First-principles data

At the DFT-HSE06 level, W on the Mo site (W_Mo) (site 2 of 3) in NbVMo6 [No. 123] (1 out of 24) shows a near-Fermi-level density of states (DOS, window half-width ≈ 0.4 eV) of 0.410 states/eV per atom. At the PET-OMat-S (machine-learned potential) level, a neutral Ti monovacancy (VTi) in Ti3Te [No. 223] (supercell size: 32 atoms, chemical potential limit: Ti-rich) shows a formation energy of 0.94 eV. At the DFT (LDA) level, a (100)-oriented Zr2Ti4MoN7 surface [No. 12] (9.6 Å thick layer) shows a calculated band-gap energy of 0.00 eV. At the B3PW91 level, BeS (beryllium sulfide) [No. 136] shows a median energy of optical excitations of 8.946 eV.